Calculations on initially clean m-ZrO<sub>2</sub>(001) after O → 2 Cl exchange at 2.8 O/nm² (rearranged structure) (1.07 nm² cell) with r2SCAN+rVV10 (remark: a rebuilt layer, which a real surface needn't reach; from a provisional projection) yield an initial-state average ICOHP of the back bonds to O left unbroken, for surface Zr that gains 2 added Cl neighbors of -4.42 eV and a final-state average ICOHP of the unbroken back bonds to O of surface Zr atoms having 2 added Cl neighbors of -4.60 eV.
Calculations on initially bare rutile-phase GeO<sub>2</sub>(110) with O replaced by Cl (2 Cl per O) at an areal density of 2.8 O nm⁻² (1.07 nm² cell) with r2SCAN+rVV10 (remark: from a provisional projection; sensitive to the slab's thickness) yield an initial-state average ICOHP of the back bonds to O left unbroken, for surface Ge that gains 1 added Cl neighbors of -5.55 eV and a final-state average ICOHP of the unbroken back bonds to O of surface Ge atoms having 1 added Cl neighbors of -5.55 eV.
Calculations on initially bare rutile SnO2(110), after replacing 7.0 O per nm² by S (1.29 nm² cell) with r2SCAN+rVV10 (remark: from a provisional projection; sensitive to the slab's thickness) yield an initial-state average ICOHP of the back bonds to O left unbroken, for surface Sn that gains 2 added S neighbors of -4.45 eV and a final-state average ICOHP of the unbroken back bonds to O of surface Sn atoms having 2 added S neighbors of -4.23 eV.